| formula | space group | case | method | remark | substitution energy [eV] |
|---|---|---|---|---|---|
| WHfSe2Te2 | P-6m2 | As-on-Te substitution, site fraction 1/8 | rev-vdW-DF2 | doubtful: it includes the strain energy of another functional's geometry | 0.59 |
| MgCdZnS3 | P3m1 | Br substituting for S (next to 3 Cd and 3 Zn), 1 in 12 | PET-OMat-S+D3(BJ) (machine-learned potential) | - | 0.20 |
| ordered Sn0.0625Ge0.8125Si0.125 | P3m1 | Bi-on-Ge substitution (site 8 of 13), site fraction 1/39 | PET-OMat-S (machine-learned potential) | - | 1.13 |
| Ti3Pd5 | P4/mmm | In-on-Pd substitution (next to 5 Pd and 5 Ti), site fraction 1/20 | PET-OMAD-S (machine-learned potential) | - | 0.36 |